{"formula": "Zr3Co2Rh", "sg": "#123", "xc": "r²SCAN", "colour parameter L*": 74, "CIELAB a* (+ red, − green)": 1, "b* coordinate in CIELAB colour space": 0.00, "CIE 1976 a,b chroma": 1}
{"formula": "Ag2In2Ga", "sg": "#12", "xc": "r²SCAN", "colour parameter L*": 92, "CIELAB a* (+ red, − green)": -1, "b* coordinate in CIELAB colour space": 0.00, "CIE 1976 a,b chroma": 1}
{"formula": "Sc2AgZn", "sg": "#225", "xc": "r²SCAN", "colour parameter L*": 70, "CIELAB a* (+ red, − green)": 3, "b* coordinate in CIELAB colour space": -2, "CIE 1976 a,b chroma": 4}
{"formula": "La2AgIn3", "sg": "P3m1", "xc": "r²SCAN", "colour parameter L*": 82, "CIELAB a* (+ red, − green)": -6, "b* coordinate in CIELAB colour space": 7, "CIE 1976 a,b chroma": 9}
{"formula": "BaCu2In3", "sg": "#191", "xc": "r²SCAN", "colour parameter L*": 84, "CIELAB a* (+ red, − green)": 2, "b* coordinate in CIELAB colour space": 8, "CIE 1976 a,b chroma": 8}
{"formula": "ordered Ta1.5Nb0.5Co", "sg": "#42", "xc": "r²SCAN", "colour parameter L*": 81, "CIELAB a* (+ red, − green)": 1, "b* coordinate in CIELAB colour space": 2, "CIE 1976 a,b chroma": 3}
{"formula": "Pt3Ga", "sg": "#140", "xc": "r²SCAN", "colour parameter L*": 82, "CIELAB a* (+ red, − green)": -1, "b* coordinate in CIELAB colour space": -1, "CIE 1976 a,b chroma": 1}
{"formula": "MgNbRu2", "sg": "#123", "xc": "r²SCAN", "colour parameter L*": 79, "CIELAB a* (+ red, − green)": -2, "b* coordinate in CIELAB colour space": -1, "CIE 1976 a,b chroma": 2}
{"formula": "Y6Zn5Ga", "sg": "Cmmm", "xc": "r²SCAN", "colour parameter L*": 77, "CIELAB a* (+ red, − green)": 0.00, "b* coordinate in CIELAB colour space": -1, "CIE 1976 a,b chroma": 1}
{"formula": "Mg3Rh2PdIn3", "sg": "#189", "xc": "r²SCAN", "colour parameter L*": 76, "CIELAB a* (+ red, − green)": 4, "b* coordinate in CIELAB colour space": 7, "CIE 1976 a,b chroma": 8}
{"formula": "Y2CoAl4Si2", "sg": "#139", "xc": "r²SCAN", "colour parameter L*": 73, "CIELAB a* (+ red, − green)": 2, "b* coordinate in CIELAB colour space": 1, "CIE 1976 a,b chroma": 3}
{"formula": "Sr2BiAs2", "sg": "P4/mbm", "xc": "r2SCAN+rVV10", "colour parameter L*": 74, "CIELAB a* (+ red, − green)": -1, "b* coordinate in CIELAB colour space": 0.00, "CIE 1976 a,b chroma": 1}
{"formula": "ordered Sn3PSe1.5S0.5", "sg": "#12", "xc": "r2SCAN+rVV10", "colour parameter L*": 85, "CIELAB a* (+ red, − green)": -4, "b* coordinate in CIELAB colour space": -1, "CIE 1976 a,b chroma": 4}
{"formula": "Ag3In2Sn2", "sg": "#12", "xc": "r²SCAN", "colour parameter L*": 88, "CIELAB a* (+ red, − green)": 1, "b* coordinate in CIELAB colour space": 2, "CIE 1976 a,b chroma": 2}
{"formula": "Pt8Ga2Sn", "sg": "#12", "xc": "r²SCAN", "colour parameter L*": 80, "CIELAB a* (+ red, − green)": 1, "b* coordinate in CIELAB colour space": 5, "CIE 1976 a,b chroma": 5}
{"formula": "Ca2Ir2InGe3", "sg": "Cm", "xc": "r²SCAN", "colour parameter L*": 73, "CIELAB a* (+ red, − green)": 2, "b* coordinate in CIELAB colour space": 5, "CIE 1976 a,b chroma": 5}
{"formula": "LaPt2SbAs", "sg": "P4/nmm", "xc": "r²SCAN", "colour parameter L*": 74, "CIELAB a* (+ red, − green)": -2, "b* coordinate in CIELAB colour space": 0.00, "CIE 1976 a,b chroma": 2}
{"formula": "ordered Hf0.5Zr0.5Au3", "sg": "#12", "xc": "r²SCAN", "colour parameter L*": 74, "CIELAB a* (+ red, − green)": 4, "b* coordinate in CIELAB colour space": 9, "CIE 1976 a,b chroma": 10}
{"formula": "Sr2MgCu4Sn3", "sg": "#115", "xc": "r²SCAN", "colour parameter L*": 78, "CIELAB a* (+ red, − green)": 1, "b* coordinate in CIELAB colour space": 6, "CIE 1976 a,b chroma": 6}
{"formula": "CaYPd2Si4", "sg": "#38", "xc": "r²SCAN", "colour parameter L*": 72, "CIELAB a* (+ red, − green)": 1, "b* coordinate in CIELAB colour space": 5, "CIE 1976 a,b chroma": 5}
{"formula": "W5RuIr4", "sg": "#123", "xc": "r²SCAN", "colour parameter L*": 80, "CIELAB a* (+ red, − green)": 0.00, "b* coordinate in CIELAB colour space": -3, "CIE 1976 a,b chroma": 3}
{"formula": "YNb2Ge2", "sg": "#139", "xc": "r²SCAN", "colour parameter L*": 78, "CIELAB a* (+ red, − green)": 0.00, "b* coordinate in CIELAB colour space": 3, "CIE 1976 a,b chroma": 3}
{"formula": "SrPt6B4", "sg": "#164", "xc": "r²SCAN", "colour parameter L*": 73, "CIELAB a* (+ red, − green)": 1, "b* coordinate in CIELAB colour space": 10, "CIE 1976 a,b chroma": 10}
{"formula": "Cr2Ni9Zn", "sg": "#123", "xc": "r²SCAN", "colour parameter L*": 87, "CIELAB a* (+ red, − green)": -1, "b* coordinate in CIELAB colour space": 4, "CIE 1976 a,b chroma": 4}
{"formula": "ScV2Al20", "sg": "#227", "xc": "r²SCAN", "colour parameter L*": 84, "CIELAB a* (+ red, − green)": 1, "b* coordinate in CIELAB colour space": 0.00, "CIE 1976 a,b chroma": 1}
{"formula": "La2Al3Si4", "sg": "#64", "xc": "r²SCAN", "colour parameter L*": 82, "CIELAB a* (+ red, − green)": 1, "b* coordinate in CIELAB colour space": 0.00, "CIE 1976 a,b chroma": 1}
{"formula": "AuGeTe", "sg": "Pmn21", "xc": "r2SCAN+rVV10", "colour parameter L*": 77, "CIELAB a* (+ red, − green)": -3, "b* coordinate in CIELAB colour space": 0.00, "CIE 1976 a,b chroma": 3}
{"formula": "VFe2Rh", "sg": "#123", "xc": "r²SCAN", "colour parameter L*": 84, "CIELAB a* (+ red, − green)": -1, "b* coordinate in CIELAB colour space": 1, "CIE 1976 a,b chroma": 1}
{"formula": "Mg3Au2", "sg": "#139", "xc": "r²SCAN", "colour parameter L*": 92, "CIELAB a* (+ red, − green)": -1, "b* coordinate in CIELAB colour space": -2, "CIE 1976 a,b chroma": 2}
{"formula": "La5NiAu2", "sg": "Pbam", "xc": "r²SCAN", "colour parameter L*": 83, "CIELAB a* (+ red, − green)": -3, "b* coordinate in CIELAB colour space": 13, "CIE 1976 a,b chroma": 14}
{"formula": "PtInTe4", "sg": "#12", "xc": "r2SCAN+rVV10", "colour parameter L*": 81, "CIELAB a* (+ red, − green)": -1, "b* coordinate in CIELAB colour space": 3, "CIE 1976 a,b chroma": 3}
{"formula": "Sc4Ru3Ag", "sg": "#123", "xc": "r²SCAN", "colour parameter L*": 75, "CIELAB a* (+ red, − green)": 4, "b* coordinate in CIELAB colour space": 9, "CIE 1976 a,b chroma": 9}